Calculated properties

compound & symmetry & case & theory & remark & result \\
\hline
monoclinic FeNbTe3 & P2_1/m & - & r²SCAN+rVV10 & - & computed least direct gap 0.16 eV; computed band gap with spin-orbit coupling 0.07 eV \\
monoclinic Zn2GaAsO6 & C2/c & holes & HSE06 + SOC & - & highest power factor over relaxation time (300 K) 27 ×10¹⁰ W/(m K² s); highest power factor over relaxation time (600 K) 34 ×10¹⁰ W/(m K² s); highest power factor over relaxation time (900 K) 36 ×10¹⁰ W/(m K² s) \\
tetragonal dizirconium silicide & I4/mcm & - & r²SCAN & - & compliances at 0 K (S11 + S12) 3.87 1/TPa; compliances at 0 K (S13) -1.24 1/TPa; compliances at 0 K (S33) 4.94 1/TPa \\
tetragonal silver metaborate & I-42d & electrons & r²SCAN + SOC & - & Seebeck coefficient at 600 K (doping 1e+18 per cm³) -491 μV/K; Seebeck coefficient at 600 K (doping 1e+19 per cm³) -295 μV/K; Seebeck coefficient at 600 K (doping 1e+20 per cm³) -122 μV/K \\
Ba2InSbSe5 & Cmc21 & holes & HSE06 + SOC & - & Seebeck coefficient at 300 K (doping 1e+18 per cm³) 515 μV/K; Seebeck coefficient at 300 K (doping 1e+19 per cm³) 321 μV/K; Seebeck coefficient at 300 K (doping 1e+20 per cm³) 148 μV/K; Seebeck coefficient at 300 K (doping 1e+21 per cm³) 24 μV/K \\
monoclinic BaMg2Al2N4 & Cm & electrons & r²SCAN + SOC & - & Seebeck coefficient at 900 K (doping 1e+18 per cm³) -654 μV/K; Seebeck coefficient at 900 K (doping 1e+19 per cm³) -456 μV/K; Seebeck coefficient at 900 K (doping 1e+20 per cm³) -263 μV/K; Seebeck coefficient at 900 K (doping 1e+21 per cm³) -97 μV/K \\
orthorhombic Ba2ScAlTe5 & Cmc2_1 & - & r²SCAN+rVV10 & - & vibrational free energy (50 K) 21 meV/atom; vibrational free energy (100 K) 13 meV/atom; vibrational free energy (200 K) -15 meV/atom; vibrational free energy (298 K) -55 meV/atom; vibrational free energy (600 K) -221 meV/atom; vibrational free energy (1000 K) -501 meV/atom \\
monoclinic barium sulfite & Pm & - & r²SCAN & signs depend on the cell's orientation & second-harmonic coefficient (d11) -1.39 pm/V; second-harmonic coefficient (d12) 0.98 pm/V; second-harmonic coefficient (d13) -0.59 pm/V; second-harmonic coefficient (d31) 0.23 pm/V; second-harmonic coefficient (d32) -0.19 pm/V; second-harmonic coefficient (d33) -0.02 pm/V \\
monoclinic ScHf5N6 & C2/m & - & r²SCAN & - & mean phonon frequency (Sc) 264 cm-1; mean phonon frequency (Hf) 140 cm-1; mean phonon frequency (N) 497 cm-1 \\
tetragonal Sr4GeTe5 & I4 & - & r²SCAN+rVV10 and r²SCAN & - & strongest Raman line 157 cm-1; strongest Raman line percent of area 52; strongest Raman line efficiency 2300 ×10⁻⁹ per cm per sr; total Raman efficiency 4300 ×10⁻⁹ per cm per sr; mean electronic permittivity 6.74 \\
trigonal SrZnVF6 & P312 & - & r²SCAN+U & - & rms displacement along one axis at 0 K (Sr) 0.042 Å; rms displacement along one axis at 0 K (Zn) 0.044 Å; rms displacement along one axis at 0 K (V) 0.044 Å; rms displacement along one axis at 0 K (F) 0.068 Å \\
RuSe2 & Pa-3 & at 300 K & r²SCAN & - & lattice thermal conductivity 22 W/(m K); isotopically pure lattice thermal conductivity 27 W/(m K); lattice thermal conductivity in 100 nm grains 14 W/(m K); lattice thermal diffusivity 10 mm²/s; isochoric heat capacity 2.15 MJ/(m³ K); heat capacity weighted anharmonic linewidth percent of frequency 0.17 \\
orthorhombic BaAg2TiS4 & I222 & - & r²SCAN + SOC & The undoped crystal's own electrons and holes change the coefficient by 10 μV/K or more up to 10¹⁸ per cm³ at 600 K and up to 10¹⁹ at 900 K, and the second set's often at heavier doping and lower temperature too. Those values hang on the gap, and on giving electrons and holes the same relaxation time. r2SCAN usually makes a gap too narrow. HSE06 gives these bands a gap of 1.25 eV & undoped conductivity over relaxation time (c, 300 K) 3.3e-05 ×10¹⁸ per Ω m s; undoped conductivity over relaxation time (c, 600 K) 0.025 ×10¹⁸ per Ω m s; undoped conductivity over relaxation time (c, 900 K) 0.29 ×10¹⁸ per Ω m s \\
orthorhombic BaSr3O4 & Cmmm & - & r²SCAN & - & highest mode slope 5.8 cm-1/GPa; highest mode Gruneisen parameter 1.16; least Gruneisen parameter of modes from 50 cm-1 0.3; bulk modulus 88 GPa \\
tetragonal BaNd2MnS5 & I4/mcm & - & r²SCAN & - & nearest neighbours (Mn–S) 2.33 Å; nearest neighbours (Nd–S) 2.79 Å; nearest neighbours (Ba–S) 3.41 Å \\
monoclinic K2Sb4S7 & C2/c & T = 300 K & r²SCAN+rVV10 & - & frequency below which heat is carried (50%) 26 cm-1; frequency below which heat is carried (90%) 110 cm-1 \\
monoclinic NiGa2GeO6 & C2/c & - & r²SCAN+U & - & vibrational free energy (50 K) 75 meV/atom; vibrational free energy (100 K) 74 meV/atom; vibrational free energy (200 K) 67 meV/atom; vibrational free energy (298 K) 53 meV/atom; vibrational free energy (600 K) -22 meV/atom; vibrational free energy (1000 K) -177 meV/atom \\
CuInGeS4 & I-4 & - & r²SCAN & signs depend on the cell's orientation & piezoelectric strain coefficient (d14) 3.4 pC/N; piezoelectric strain coefficient (d15) 3.4 pC/N; piezoelectric strain coefficient (d31) 4.3 pC/N; piezoelectric strain coefficient (d36) 12.3 pC/N \\
B2 MnZn & - & Zn 2p core level, reference: zinc, in space group 194 & r²SCAN & - & binding energy from the Fermi level 1021.64 eV; binding energy shift -0.16 eV; initial state part of the shift -0.04 eV; screening part of the shift -0.12 eV \\
Mn5O9F & P1 & - & r²SCAN+U+rVV10 & - & highest phonon frequency 681 cm-1; highest longitudinal phonon frequency at gamma 678 cm-1; mean phonon frequency 424 cm-1; Debye temperature of the mean phonon frequency 813 K; widest phonon gap 0 cm-1; zero point energy 78.8 meV/atom \\
trigonal zinc sulphide & P3m1 & - & r²SCAN & - & electron Frohlich coupling 0.527; electron polaron binding 23 meV; electron polaron mass 0.21 m_e; mean longitudinal polar phonon 42 meV \\
orthorhombic Ag2GeSe2S & Cmc2_1 & - & r²SCAN+rVV10 and r²SCAN & - & elastic constant (C44) 10.4 GPa; elastic constant (C55) 13.7 GPa; elastic constant (C66) 11.2 GPa \\
hexagonal lanthanum chloride & - & electrons & r²SCAN + SOC & The electrons are so heavy that they may hop rather than move in bands, which the calculation assumes & Seebeck coefficient at 300 K (doping 1e+18 per cm³) -864 μV/K; Seebeck coefficient at 300 K (doping 1e+19 per cm³) -666 μV/K; Seebeck coefficient at 300 K (doping 1e+20 per cm³) -468 μV/K; Seebeck coefficient at 300 K (doping 1e+21 per cm³) -268 μV/K \\
rhombohedral SrLaPSe & R3m & - & r²SCAN+rVV10 and r²SCAN & - & largest shear thickness coupling k2 0.6 %; largest clamped film e31f 0.22 C/m²; largest harvesting figure 0.32 GPa \\
FeIn2O4 & I41/amd & at 300 K & r²SCAN+U & - & lattice thermal conductivity 11 W/(m K); isotopically pure lattice thermal conductivity 11 W/(m K); lattice thermal conductivity in 100 nm grains 5.4 W/(m K); lattice thermal diffusivity 4.1 mm²/s; isochoric heat capacity 2.58 MJ/(m³ K); heat capacity weighted anharmonic linewidth percent of frequency 2.0 \\
tetragonal Cu2BeSiSe4 & I-42m & - & HSE06 + SOC & - & undoped Seebeck coefficient (a, 900 K) -389 μV/K; undoped Seebeck coefficient (c, 900 K) 152 μV/K \\
orthorhombic BaGd2O4 & Pnma & O 1s core level, reference: IrO2, in space group 136 & r²SCAN & - & binding energy from the valence band top 527.37 eV; binding energy shift -2.63 eV; initial state part of the shift -3.94 eV; screening part of the shift 1.31 eV \\
CoF2 & Pa-3 & - & r²SCAN+U & - & nearest neighbours (Co–F) 2.06 Å \\
orthorhombic TiPdGe & Pnma & electrons & HSE06 + SOC & - & Seebeck coefficient at 600 K (doping 1e+18 per cm³) 11 μV/K; Seebeck coefficient at 600 K (doping 1e+19 per cm³) 9 μV/K; Seebeck coefficient at 600 K (doping 1e+20 per cm³) -16 μV/K; Seebeck coefficient at 600 K (doping 1e+21 per cm³) -53 μV/K \\
Sm2SiO4Se & Pbcm & Sm 3d core level, reference: fcc samarium, in space group 225 & r²SCAN & - & binding energy shift 1.81 eV; initial state part of the shift -0.23 eV; screening part of the shift 2.04 eV \\
Ga3AsTeSe2 & Cm & - & r²SCAN+rVV10 and r²SCAN & signs depend on the cell's orientation & piezoelectric strain coefficient (d11) 1.2 pC/N; piezoelectric strain coefficient (d12) 0.4 pC/N; piezoelectric strain coefficient (d13) 0.6 pC/N; piezoelectric strain coefficient (d15) 6.4 pC/N; piezoelectric strain coefficient (d24) 3.7 pC/N; piezoelectric strain coefficient (d26) 5.5 pC/N \\
Cu3PO4 & P-3m1 & - & r²SCAN + SOC & The undoped crystal's own electrons and holes change the coefficient by 10 μV/K or more up to 10¹⁹ per cm³ at 600 K and up to 10²⁰ at 900 K, and the second set's often at heavier doping and lower temperature too. Those values, of which some even have their sign reversed, hang on the gap, and on giving electrons and holes the same relaxation time. r2SCAN usually makes a gap too narrow. HSE06 gives these bands a gap of 1.96 eV & undoped conductivity over relaxation time (a, 600 K) 0.028 ×10¹⁸ per Ω m s; undoped conductivity over relaxation time (a, 900 K) 0.48 ×10¹⁸ per Ω m s; undoped conductivity over relaxation time (c, 600 K) 0.0014 ×10¹⁸ per Ω m s; undoped conductivity over relaxation time (c, 900 K) 0.018 ×10¹⁸ per Ω m s \\